formula  symmetry  method  mean distance from Sr to its 6 nearest neighbours [Å]
BaSrSi2N4  Cmc21  DFT-PBEsol  2.786